Interstitial Ir in alpha-quartz SiO2 (P3221) (net spin 1 μB at charge 0 and 0 μB at charge -1) was studied in HISS (remark: such values missed their lab check), where its relaxation energy in charge state 0, from the equilibrium geometry of charge state -1 equals 1.35 eV, its S_HR in charge state 0, from the geometry of charge state -1 equals 57, its effective phonon frequency ħΩ for charge state 0 in the 0/-1 configuration coordinate diagram equals 19 meV, its relaxation energy in charge state -1, from the equilibrium geometry of charge state 0 equals 1.31 eV, its S_HR in charge state -1, from the geometry of charge state 0 equals 47 and its effective phonon frequency ħΩ for charge state -1 in the 0/-1 configuration coordinate diagram equals 22 meV. Ge on Si's site next to a vacancy of N in beta-Si3N4 (P63/m) (on the N site with 3 Si neighbours at a mean 1.74 Å, net spin 0 μB at charge +1 and 1 μB at charge 0, in a metastable form at charge 0) was studied in HISS (remark: such values missed their lab check), where its relaxation energy in charge state +1, from the equilibrium geometry of charge state 0 equals 0.90 eV, its S_HR in charge state +1, from the geometry of charge state 0 equals 20, its effective phonon frequency ħΩ for charge state +1 in the +1/0 configuration coordinate diagram equals 38 meV, its relaxation energy in charge state 0, from the equilibrium geometry of charge state +1 equals 0.90 eV, its S_HR in charge state 0, from the geometry of charge state +1 equals 20 and its effective phonon frequency ħΩ for charge state 0 in the +1/0 configuration coordinate diagram equals 38 meV. Within DD-r2SCAN, Pt on Si's site in 4H-SiC (P63mc) (on the hexagonal site of Si, net spin 1 μB at charge +1 and 2 μB at charge 0) (remark: the spin is unsure; such values missed their lab check) is found to have a relaxation energy in charge state +1, from the equilibrium geometry of charge state 0 of 0.29 eV, a S_HR in charge state +1, from the geometry of charge state 0 of 4.6, an effective phonon frequency ħΩ for charge state +1 in the +1/0 configuration coordinate diagram of 51 meV, a relaxation energy in charge state 0, from the equilibrium geometry of charge state +1 of 0.30 eV, a S_HR in charge state 0, from the geometry of charge state +1 of 4.6 and an effective phonon frequency ħΩ for charge state 0 in the +1/0 configuration coordinate diagram of 55 meV. A Ru-for-Hf substitution (Ru_Hf) in m-HfO2 (net spin 0 μB at charge -2 and 1 μB at charge -3) was studied in DFT-r2SCAN (remark: a lower electronic state was found; one charge is never the lowest (negative U); from an extrapolated curve; such values missed their lab check), where its relaxation energy in charge state -3, from the equilibrium geometry of charge state -2 equals 1.81 eV. Within DD-r2SCAN, a complex of the vacancy and a substitutional Sn impurity (V_Si–Sn_Si) in diamond cubic Si (net spin 1 μB at charge -1 and 0 μB at charge -2) (remark: it has rearranged away from the named sites; such values missed their lab check) is found to have a relaxation energy in charge state -1, from the equilibrium geometry of charge state -2 of 0.05 eV, a S_HR in charge state -1, from the geometry of charge state -2 of 2.0, an effective phonon frequency ħΩ for charge state -1 in the -1/-2 configuration coordinate diagram of 25 meV, a relaxation energy in charge state -2, from the equilibrium geometry of charge state -1 of 0.05 eV, a S_HR in charge state -2, from the geometry of charge state -1 of 2.0 and an effective phonon frequency ħΩ for charge state -2 in the -1/-2 configuration coordinate diagram of 26 meV. Within DD-r2SCAN, W on Ga's site in InGaZnO4 (P2/m) (with its cations ordered, net spin 0 μB at charge +3 and 1 μB at charge +2) (remark: such values missed their lab check) is found to have a relaxation energy in charge state +3, from the equilibrium geometry of charge state +2 of 1.13 eV, a S_HR in charge state +3, from the geometry of charge state +2 of 28, an effective phonon frequency ħΩ for charge state +3 in the +3/+2 configuration coordinate diagram of 36 meV, a relaxation energy in charge state +2, from the equilibrium geometry of charge state +3 of 1.15 eV, a S_HR in charge state +2, from the geometry of charge state +3 of 29 and an effective phonon frequency ħΩ for charge state +2 in the +3/+2 configuration coordinate diagram of 35 meV. Within HISS, a complex of a vacancy on the N sublattice and a Sc-for-Ga substitution (V_N–Sc_Ga) in wurtzite GaN (net spin 1 μB at charge 0 and 2 μB at charge -1) (remark: the spin is unsure; such values missed their lab check) is found to have a relaxation energy in charge state 0, from the equilibrium geometry of charge state -1 of 0.68 eV, a S_HR in charge state 0, from the geometry of charge state -1 of 19, an effective phonon frequency ħΩ for charge state 0 in the 0/-1 configuration coordinate diagram of 31 meV, a relaxation energy in charge state -1, from the equilibrium geometry of charge state 0 of 0.68 eV, a S_HR in charge state -1, from the geometry of charge state 0 of 19 and an effective phonon frequency ħΩ for charge state -1 in the 0/-1 configuration coordinate diagram of 31 meV. A Si-for-Al substitution (Si_Al) in w-AlN (net spin 1 μB at charge 0 and 0 μB at charge -1) was studied in DFT-HSE06 (remark: one charge is never the lowest (negative U); such values missed their lab check), where its relaxation energy in charge state 0, from the equilibrium geometry of charge state -1 equals 1.87 eV, its S_HR in charge state 0, from the geometry of charge state -1 equals 33, its effective phonon frequency ħΩ for charge state 0 in the 0/-1 configuration coordinate diagram equals 54 meV, its effective phonon frequency ħΩ for charge state -1 in the 0/-1 configuration coordinate diagram equals 48 meV and its full width at half maximum of the emission band at 0 K for hole capture at charge -1 equals 0.69 eV.